DFT results

Within DFT-PBE, body-centered cubic gold(111) surface (16.2 Å thick layer) is found to have a surface energy of 0.9 J/m2. Measurements on Au (fcc, Fm-3m) find a mean surface energy of 1.4 J/m² (solid surface tension).
Hf4TiSe10 in C2/m was studied in PBE+D3(BJ), where its density of states within about 0.4 eV of the Fermi level equals 0.175 states/eV per atom.